DFT results

We ran HSE06 ΔSCF on r2SCAN+rVV10 geometries on an N atom (bonded to 2 C and Hf, and to Hf of the surface) of intact adsorbed HfCp(NMe2)3 on hydroxylated monoclinic HfO<sub>2</sub>(001) surface (7.6 bridging OH/nm²) (adsorbed at a surface density of 0.95 × 10¹⁴ per cm²) (remark: its lab check passed, but had no case like this; partly dissociated, with a bond stretched by over 18%; at best metastable, as a reacted form is lower) and found that its N 1s core ionization energy (relative to the vacuum level of the surface with no adsorbate, calibrated using one experimental peak) is 402.67 eV. When an N atom (in a molecule with no bond to the surface; bonded to 2 C and Si; accepting an H bond from N) of intact adsorbed SiMe3(NMe2) on a-Si<sub>3</sub>N<sub>4</sub> with 4.3 NH<sub>2</sub>/nm² and 4.3 NH/nm² (adsorbed at a surface density of 0.86 × 10¹⁴ per cm²) is calculated with PBEsol ΔSCF on r2SCAN+rVV10 geometries (remark: its lab check passed, but had no case like this; one small patch, and a learned potential made the glass; the surface is metastable, as it has a lower form), the N 1s core ionization energy (relative to the vacuum level of the surface with no adsorbate, calibrated using one experimental peak) is 403.30 eV and the E<sub>B</sub>(N 1s) − E<sub>B</sub>(substrate N 1s) is 2.14 eV.